Calculated properties

Q: What does DFT (PBEsol) give for a NbTi2N3(001) slab (I4/mmm) (6.4 Å film)?
A: The surface energy is 1.58 J/m².

Q: What does DFT (PBEsol) give for Cu at the Zn position (Cu(Zn)) in ZnMg2O3 (P-3m1) (1 in 4)?
A: The net spin moment of the cell is 0.999 μB and the largest spin moment on one atom is 0.604 μB.

Task: estimate the DFT (PBE) result for the (110) surface of zinc-blende CdS (F-43m) (12.4 Å film).
Answer: computed smallest direct gap 1.577 eV
Measurements on bulk CdS (β, zincblende, F-43m) find a band gap of 2.5 eV.

Task: estimate the DFT (PBE) result for Cl at the N position (Cl(N)) in Ti4C3N (R-3m) (1 in 4).
Answer: substitution energy 3.31 eV

Q: What does r2SCAN+D4 give for the (001) surface of alpha-cristobalite SiO2 (P41212) (8.9 Å film)?
A: The ionization energy is 8.47 eV.
Experimentally, SiO2 (amorphous) has an ionisation energy of 9.4 eV.

Q: What does DFT (PBE) give for a WC-type NbN(11-20) slab (7.3 Å film) (remark: doubtful: it includes the strain energy of another functional's geometry)?
A: The surface energy is 3.03 J/m².

Task: estimate the DFT (PBE) result for Sn2GeN4 (P21/m) (remark: doubtful: it includes the strain energy of another functional's geometry).
Answer: energy of mixing from Ge3N4 and Sn3N4 in the P63/m structure 35.94 meV/atom

Task: estimate the DFT (PBE) result for AgLi2P (P63/mmc).
Answer: density of states within about 0.4 eV of the Fermi level 0.066 states/eV per atom

Q: What does r2SCAN+D3(BJ) give for MoHfW2S4Se4 (Pm)?
A: The formation energy is -0.94 eV per atom.

Task: estimate the r2SCAN+D3(BJ) result for a neutral H interstitial defect (H(i)) in 1T-TiTe2 (27-atom cell, Te-rich).
Answer: formation energy 0.78 eV

Q: What does WC give for a nanosheet of PbSn3S2Se2 (remark: doubtful)?
A: The ionization energy is 4.45 eV.

Task: estimate the DFT (PBE) result for Zn4NaAs3 (R-3m).
Answer: density of states within about 0.4 eV of the Fermi level 0.056 states/eV per atom

Q: What does rigid-ion Morse (force field) give for SnGeSi4O12 (C2)?
A: The shear modulus (Hill average) is 23.35 GPa, the Young's modulus (Hill average) is 55.55 GPa, the highest zone-centre vibration of the computed cell is 1039 cm⁻¹, the energy of mixing from GeSi2O6 and SnSi2O6 in the C2 structure is 6.655 meV/atom, the Poisson's ratio (Hill average) is 0.190 and the longitudinal speed of sound in a polycrystal is 4.362 km/s.

Task: estimate the PBE+D3(BJ) result for In4Te3S (Pm).
Answer: volume 33.1 Å³ per atom

Task: estimate the DFT (PBEsol) result for P at the Ge position (P(Ge)) (site 1 of 7) in Ge7Si3 (Cm) (1 in 21).
Answer: substitution energy 0.46 eV

Q: What does DFT (r2SCAN) give for Hg at the Sr position (Hg(Sr)) in rock salt SrTe (Fm-3m) (1 in 16)?
A: The lattice constant a is 6.680 Å, the mean distance from the doped site to its 6 nearest neighbours is 3.237 Å and the change in volume per atom is -1.131 %.

Task: estimate the DFT (PBE) result for a (100) surface slab of MgGeO3 (about 11 Å thick (on the ordered crystal's own axes), with Se for the outermost O).
Answer: work function 4.36 eV

Task: estimate the DFT (PBEsol) result for an In5P3As2(100) slab (I-4m2) (6.3 Å film).
Answer: surface energy 0.66 J/m²

Task: estimate the DFT (PBE) result for PdPtCo2Si2 (P-4m2).
Answer: density of states within about 0.4 eV of the Fermi level 0.530 states/eV per atom

Task: estimate the DFT (PBEsol) result for an AuLi3(110) slab (Fm-3m) (13.2 Å film).
Answer: surface energy 0.69 J/m²

Q: What does PET-OMAD-S (machine-learned potential) give for PtIr (R-3m)?
A: The volume is 14.5 Å³ per atom.

Task: estimate the DFT (PBE) result for a MoTiN2(10-10) slab (P-3m1) (4.9 Å film).
Answer: work function 3.93 eV

Task: estimate the DFT (PBE) result for the (100) surface of Nb3Mo4 (C2/m) (10.1 Å film).
Answer: surface energy 3.07 J/m²

Q: What does DFT (PBEsol) give for NbTa2N3 (P3)?
A: The lattice constant a is 5.188 Å and the lattice constant c is 5.787 Å.